When wurtzite Al0.67Sc0.33N with oxygen substituted on 6.25% of anion sites and a compensating cation-vacancy concentration of 2.08% of cation sites (unstressed single-domain crystal, disorder represented by a single Al31Sc16N45O3 quasirandom cell) is calculated with DFT (LDA) (remark: the same calculation in r2SCAN+rVV10 missed its lab check), the piezoelectric coefficient d33 is 29.0 pm/V, the piezoelectric coefficient d31 is -10.1 pm/V, the piezoelectric coefficient d15 is -2.7 pm/V and the d33,f with in-plane substrate clamping, along c is 14.60 pm/V.
When the formation of the neutral aqueous complex [TiCl4(H2O)2] from [TiCl3(H2O)3]⁺ and Cl⁻ with release of H2O is calculated with PBE0-D3(BJ)/SMD//B3LYP-D4 with no outer waters (remark: the same calculation in ωB97M-V/SMD missed its lab check; the method's mean absolute error on like measurements is 8.8 log units), the log10 of the stability constant at 25 °C is 11.9.
When the reaction Ru(tmm)(CO)3 → Ru(tmm)(CO)2* + CO* (Ru(tmm)(CO)3 = tricarbonyl(trimethylenemethane)ruthenium) at a full inhibitor layer of (dimethylamino)trimethylsilane (bound by SiMe3(NMe2) → SiC5H14N* + ½ H2; 2.0 per nm²), less one molecule per cell, on bare Mo(110) (1.54 nm² cell) is calculated with optB88-vdW//r²SCAN+rVV10 (remark: not checked against measurements), the reaction energy with the products still adsorbed, referenced to the separated reactants is -4.47 eV.
When aqueous B(OH)F-OSi(OH)3 (before any attack on the bond shown by the dash) is calculated with B3LYP-D4/C-PCM, the interatomic distance r(B-O) for the bond to the departing group is 1.362 Å.
When an O atom (of a hydroxyl; neighbours Ga at 1.94 Å (which has 5 O), Zn at 2.25 Å (5 O), In at 2.39 Å (5 O); H at 0.969 Å; 0.97 Å from the defect) at an O vacancy holding two H (charge +2; as one H on metal and a hydroxyl; the missing O was bonded to 3 In and 1 Zn; nearest metals In at 2.0 Å, In at 2.3 Å, In at 2.4 Å, Zn at 2.4 Å and Zn at 3.0 Å) in amorphous InGaZnO4 (a-InGaZnO4) is calculated with DFT-r2SCAN (remark: not checked against measurements; a learned potential made the glass; without the cell's charged background, about 0.2 eV higher per unit of positive charge; with the core hole its sign may differ), the O 1s BE shift (initial state only) vs. mean O BE of the defect-free film is 1.26 eV and the O 1s binding energy shift without final-state effects, relative to the same atom in the absence of the defect is 1.65 eV.
We ran r²SCAN+rVV10 on r²SCAN geometries on an extra La atom in amorphous Si2N2O (charge +1, mean over cells) (remark: not checked against measurements; a learned potential made the glass; the guest binds to a flaw of the glass in some cells; a lower path may be missing) and found that its migration barrier over 10 Å from the lowest-energy site is 6.50 eV.
We ran DD-RSH-CAM on a Ti-for-Zn substitution in sphalerite ZnTe (remark: this method missed its lab check on levels) and found that its emission linewidth at room temperature for electron capture by the +1 charge state is 0.25 eV.
We ran CCSD(T)//ωB97X-D3(BJ) on the gas-phase dissociative ionization e⁻ + HfH4 → HfH3⁺ + H + 2 e⁻ (remark: not checked against measurements) and found that its thermodynamic threshold energy at 0 K is 10.69 eV.
We ran r²SCAN ΔSCF on an O atom (neighbours Ga at 1.87 Å (which has 4 O), Zn at 1.97 Å (4 O), Zn at 2.07 Å (5 O), In at 2.36 Å (6 O)) in non-crystalline In–Ga–Zn oxide with [In]:[Ga]:[Zn] = 2:2:1 (melt-quench model no. 7, without defects) (remark: not checked against measurements; a learned potential made the glass) and found that its core-electron binding energy shift ΔCEBE of O 1s from the O mean in the defect-free film is 0.26 eV.
We ran DFT-r2SCAN on a Zn atom (neighbours O at 1.91, 1.92 and 2.00 Å; H at 1.69 Å; nearest metal In at 3.02 Å; 1.69 Å from the defect) at an O vacancy holding two H (charge 0; as two H on metals; the missing O was bonded to 3 In and 1 Zn; nearest metals In at 2.1 Å, Zn at 2.3 Å, In at 2.5 Å, In at 2.6 Å and Zn at 3.4 Å) in amorphous In-Ga-Zn oxide (In:Ga:Zn = 1:1:2) (remark: not checked against measurements; a learned potential made the glass; includes a lasting rearrangement of the glass; with the core hole its sign may differ) and found that its Zn 1s BE shift (initial state only) vs. mean Zn BE of the defect-free film is 0.81 eV and its Zn 1s binding energy shift without final-state effects, relative to the same atom in the absence of the defect is 0.74 eV.
We ran r²SCAN-D4//ωB97X-D3(BJ) on the reactant-side complex (MoCl5 + Si(NH2)(OSiH3)3 → Mo(NH2)Cl4 + SiCl(OSiH3)3, gas phase) (doublet; second reactant: a molecular model of an amino group on oxide; surface modeled: silicon oxynitride) (remark: not checked against measurements) and found that its enthalpy relative to the separated reactants at 298 K is -95.5 kJ mol⁻¹.
When the reaction [C6H5N]H* + Ti(NMe2)4 → [C6H5N]Ti(NMe2)3* + HNMe2 (Ti(NMe2)4 = tetrakis(dimethylamido)titanium) at a full inhibitor layer of aniline (bound by aniline → C6H6N* + ½ H2; 1.9 per nm²) on clean Ru(0001) (1.57 nm² of surface per supercell) is calculated with r²SCAN+rVV10, the shorter reacting H-N distance at the transition state is 1.16 Å, the TS H···N distance, longer reacting contact is 1.47 Å, the shorter reacting Ti-N distance at the transition state is 2.09 Å and the TS Ti···N distance, longer reacting contact is 3.57 Å.
We ran r²SCAN+rVV10 on a surface N atom (bonded to N and 2 Si; 1.9 Å below the adsorbate-free surface's top heavy atom) beside adsorbed atomic O on beta-Si3N4 (0001) (clean surface) (areal coverage of 0.67 per square nanometer) (remark: the surface is metastable, as it has a lower form; a bond of the surface opens) and found that its interatomic distance between bonded N atoms is 1.41 Å, its minimum N–Si bond length is 1.71 Å and its longest N–Si bond length is 1.72 Å.
When the gas-phase dissociative electron attachment e⁻ + TeHPh → TePh + H⁻ is calculated with CCSD(T)//ωB97X-D3(BJ) (remark: not checked against measurements), the thermodynamic threshold energy at 0 K is 1.93 eV.
When P on Si's site next to interstitial H in zinc-blende SiGe (F-43m) (an ordered alloy, charge +1, spin 1/2, about C3v symmetry, nucleus: P with 1 H at 1.50 Å and 3 Ge at 2.37 to 2.38 Å, part of the defect, 3.35 Å from the atom with the most spin) is calculated with PBEsol on HSE06 geometries (remark: this charge is never the stable one; the isotropic part lacks core polarization; in a test radical the isotropic part was over 25% off the all-electron value), the ³¹P isotropic hyperfine interaction a_iso is 342 MHz and the axial hyperfine parameter b of phosphorus-31 (with A∥ = a + 2b) is 55.2 MHz.
When dissociation of H from adsorbed AlH2(N(CH3)3), leaving AlH(N(CH3)3)* with H* also adsorbed, on the Al/Ni-terminated (110) facet of NiAl is calculated with RPBE//rev-vdW-DF2, the Ea from the adsorbed reactant is 0.16 eV.
We ran DFT-r2SCAN on a defect pair of interstitial H and an O-site vacancy in sapphire (Al2O3) (charge state -3) (remark: such values missed their lab check, which had only other elements) and found that its Al 2p XPS binding energy shift from the pristine host (initial-state approximation, one atom 1.3 Å away from the defect center) is -3.18 eV, its Al 2p XPS binding energy shift from the pristine host (initial-state approximation, one atom 1.7 Å away from the defect center) is -1.60 eV, its Al 2p XPS binding energy shift from the pristine host (initial-state approximation, one atom 2.1 Å away from the defect center) is -2.24 eV, its Al 2p XPS binding energy shift from the pristine host (initial-state approximation, one atom 2.3 Å away from the defect center) is -1.47 eV, its Al 2p XPS binding energy shift from the pristine host (initial-state approximation, one atom 3.0 Å away from the defect center) is -1.11 eV and its initial-state Al 2p core-level binding-energy shift relative to the perfect crystal (single atom 3.1 Å from the defect center, lower value of the 2 inequivalent sites at that distance) is -1.32 eV.
We ran DFT-r2SCAN on an O atom (bonded to 3 In at 1.97 to 2.12 Å) in amorphous In2O3 (a-In2O3) (melt-quench model no. 4, without defects) (remark: such values missed their lab check; a learned potential made the glass) and found that its ¹⁷O quadrupole coupling C_Q (eQV_zz/h) is 5.25 MHz and its EFG tensor asymmetry is 0.60.
We ran HSE06 ΔSCF on r²SCAN+rVV10 geometries on a C atom (bonded to H and 2 C; one of 5 alike) of intact adsorbed benzaldehyde on amorphous HfO2 with 6.7 OH per nm² (coverage 0.84 per nm²) (remark: not checked against measurements; one small patch, and a learned potential made the glass; less sure, as electrons probably drifted into a level that the hole pulls down) and found that its core-level C 1s binding-energy shift (relative to C bonded to H and 2 C in gaseous benzaldehyde, 1.38 and 1.40 Å from its heavy neighbours) is -0.58 eV.
We ran ωB97M-V//ωB97X-D3(BJ) on the initial complex of Rh(CH2CHCH2)(CO)2 with Zn(C2H5)2 on the gas-phase ligand-exchange pathway to Rh(C2H5)(CO)2 + Zn(CH2CHCH2)(C2H5) (S = 0) (remark: not checked against measurements) and found that its enthalpy relative to the separated reactants at 298 K is -30.7 kJ mol⁻¹.
We ran DFT (LDA) on TiO2 in its rutile form ((100) film strained 50% of the way to the lattice of WO2, space group Pnnm) (remark: not checked against measurements) and found that its theoretical energy band gap is 1.98 eV.
When the gas-phase ion-pair formation e⁻ + SiMe2(OSiMe3)2 → (CH3)2SiOSi(CH3)2OSi(CH3)3⁺ + CH3⁻ + e⁻ (parent molecule: octamethyltrisiloxane) is calculated with B2GP-PLYP-D3(BJ)//ωB97X-D3(BJ) (remark: not checked against measurements), the thermodynamic threshold energy at 0 K is 9.53 eV.
We ran LAK on r²SCAN geometries on an O atom (bonded to 1 In, 1 Ga and 1 Zn; to 2 In, 1 Ga and 1 Zn without the defect; 2.85 Å from the defect) at an O vacancy (charge 0; the missing O was bonded to 3 In and 1 Ga; nearest metals In at 1.4 Å, Ga at 2.1 Å, In at 2.3 Å, In at 2.6 Å and Zn at 3.3 Å) in non-crystalline In–Ga–Zn oxide with [In]:[Ga]:[Zn] = 3:2:1 (remark: such values missed their lab check; a learned potential made the glass; it may ionize in a larger cell; the sign means little, as η is near 1) and found that its ¹⁷O quadrupole coupling C_Q (eQV_zz/h) is 3.97 MHz.
When the reaction aniline → C6H6N* + H* (by C-H scission) on clean Cu(111) (10 Pa gas pressure, 0.88 nm² cell) is calculated with transition-state theory on r²SCAN+rVV10 (remark: this method missed its lab check on sticking probabilities; assumes that the H is carried off; with estimated vibrations), the lg(r_net / s⁻¹) per site, competing pathways excluded, T = 150 °C is -3.4, the lg(r_net / s⁻¹) per site, competing pathways excluded, T = 250 °C is -2.5, the lg(r_net / s⁻¹) per site, competing pathways excluded, T = 350 °C is -2.1 and the lg(r_net / s⁻¹) per site, competing pathways excluded, T = 450 °C is -1.8.
When a CuInP2S6-type monolayer of CuInP2Se6 in its polar form (the polar form is taken with its dipole pointing up, in an applied vertical field D/ε0, positive upward, atoms held fixed, steps are vacuum above minus below, without the applied field's own drop) is calculated with HSE06 on r²SCAN+rVV10 geometries (remark: not checked against measurements), the dipole potential step at E_ext = -2 V/nm is -715.9 mV, the dipole potential step at E_ext = 0 V/nm is 375.3 mV and the dipole potential step at E_ext = 2 V/nm is 1466.3 mV.
When one N atom replacing one O atom in amorphous In-Zn oxide (In:Zn atomic ratio 1:2) (on the oxygen site formerly bound to zinc at 2.00 and 2.09 Å and to indium at 2.08 and 2.09 Å, Fermi energy at the conduction band edge, with respect to ½N2 and ½O2) is calculated with DFT-HSE06 (remark: a learned potential made the glass; not checked against measurements, and a related check on crystals missed; a single hole may be bound too weakly; one site in one model; may include the glass's own relaxation; includes a lasting rearrangement of the glass), the E_f (q = 0) is 4.66 eV.
When Y in place of Hf paired with a vacancy of O at the 180° domain wall on (010) in polar orthorhombic (Pca21) HfO2 (with the tetragonal pattern reversed and the polar layers in register, which is locally Pbca, charge +1, defect at (0, 0, 0) and (-0.25, -0.25, -0.25) of the non-polar parent's cell, 3-fold O site, one defect per 53 Å² of wall, wall moving with oxygen crossing the cation plane) is calculated with r²SCAN on r²SCAN+rVV10 geometries (remark: not checked against measurements), the activation energy for motion of an equal area of pristine domain wall is 0.856 eV.
We ran DFT-HSE06 on Te_S point defect in suspended monolayer 1T-SnS2 (remark: a lower bound, as the guest's own compounds aren't counted; not checked against measurements) and found that its formation enthalpy of the neutral defect in the Sn-rich limit, with the Te chemical potential set by solid Te is 0.02 eV and its formation enthalpy of the neutral defect in the S-rich limit, with the Te chemical potential set by solid Te is 0.70 eV.
When O vacancy in the vicinity of the a-In3GaZn2O8/a-HfO2 interface (6.3 Å into the amorphous In3GaZn2O8 from interface 2, total charge 0, reaction: the O vacancy + H2 → 2 H on its cations) is calculated with RPBE (remark: one path at one site in one model; may include a change elsewhere in the stack; not checked against measurements), the formation energy of the initial state from the neutral site and gas-phase H2 is 0.82 eV, the saddle-point energy relative to the neutral site and H2 at infinite separation is 1.54 eV and the formation energy of the final state from the neutral site and gas-phase H2 is 0.69 eV.
When the band of the Si-H stretch of SiH bonded to three Si (one mode per cell) at the reacting site after the step SnH4(g) → SnH3* + H* (at the two atoms of one dimer (bare Si and bare Si)) on clean Si(001)-2×1 (2.4 nm² cell) is calculated with rev-vdW-DF2 (remark: the product may have lower forms), the harmonic normal-mode frequency is 2078 1/cm.
When tetragonal (P42/nmc) HfO2 with Tm on 12.5% of the cation sites and compensating vacancies on 3.12% of the O sites (stress-free, one quasi-random Hf28Tm4O62 cell) is calculated with DFT (LDA) (remark: not checked against measurements; the tetragonal cell is distorted, and is tetragonal only on average; nearer to cubic than to tetragonal), the smallest of the three pseudocubic lattice parameters is 5.043 Å, the middle pseudocubic lattice parameter is 5.053 Å and the max(apc, bpc, cpc) is 5.062 Å.
We ran transition-state theory on HSE06-D3(BJ)//r²SCAN+rVV10 on tricarbonyl(1,3-cyclohexadiene)ruthenium adsorbed on a full inhibitor layer of butylphosphonic acid (bound by BuPO3H2 + OH* → PC4H10O3* + H2O; 3.4 per nm²), less one molecule per cell, on amorphous SiO2 with 4.1 OH per nm² (1.45 nm² cell, gas at 10 Pa) (remark: not checked against measurements; one patch of a glass that a learned potential made; the slab has a lower form; with estimated vibrations) and found that its log10 of the fractional coverage of physisorbed or chemisorbed intact molecules in equilibrium with the gas at 250 °C, not counting reactions is -6.7.